First-principles data

At the DFT (LDA) level, yttrium-doped TiO2 anatase with interstitial hydrogen (1 Y in place of Ti and 1 H_int in 16 formula units) (unstressed, most stable arrangement identified, Pm space group) (remark: not checked against measurements; its symmetry isn't settled) shows a calculated band gap of 2.17 eV.
According to HSE06 on r2SCAN+rVV10 geometries, Cd-substituted perovskite SrTiO3 (1 Cd on Sr sites per 4 formula units) (stress-free, space group Cm) (remark: not checked against measurements) has a calculated band gap of 3.68 eV.
At the HSE06 on r2SCAN+rVV10 geometries level, polar orthorhombic (Pca21) ZrO2 with Sr on 3.12% of the cation sites and compensating vacancies on 1.56% of the O sites ((001) thin film, in-plane biaxial strain -2%, one Zr31SrO63 quasirandom supercell, homogeneous ferroelectric switching along the polar/spacer layer-exchange path) shows a calculated band gap (at the transition state) of 5.25 eV.
At the hybrid DFT (HSE06) level, the tetragonal P42/nmc phase of ZrO2 with Gd (12.5% of cation sites) and Ce (6.25% of cation sites), charge-balanced by vacancies on 3.12% of the O sublattice (fully relaxed, single Zr26Gd4Ce2O62 SQS) (remark: not checked against measurements; the tetragonal cell is distorted, and is tetragonal only on average; 4f levels left out) shows a calculated band gap (counting any defect levels) of 3.83 eV.
At the r2SCAN+rVV10 level, titanium-doped o-HfO2 (Pbcn), dopant content 6.25% of cation sites (fully relaxed, single Hf30Ti2O64 SQS) (remark: not checked against measurements) shows a calculated band gap (counting any defect levels) of 3.98 eV.
At the HSE06 on r2SCAN+rVV10 geometries level, wurtzite Al0.83Sc0.17N containing 16.7 at.% indium relative to total cations (fully relaxed, one Al32Sc8In8N48 SQS, uniform switching through the layered hexagonal (P6_3/mmc) structure) shows a calculated band gap (at the transition state) of 3.20 eV.
At the r2SCAN+rVV10 level, polar orthorhombic (Pca21) HfO2 with Gd on 12.5% of the cation sites, Ti on 6.25% of the cation sites and compensating vacancies on 3.12% of the O sites (stress-free, one quasi-random Hf26Gd4Ti2O62 cell) (remark: not checked against measurements; the polar phase is strongly distorted; 4f levels left out) shows a calculated band gap (counting any defect levels) of 3.38 eV.
At the DD-PBE0 on r2SCAN+rVV10 geometries level, Ruddlesden-Popper Sr2TiO4 ((001) film at +1% biaxial strain, space group I4/mmm) (remark: not checked against measurements) shows a calculated band gap of 3.76 eV.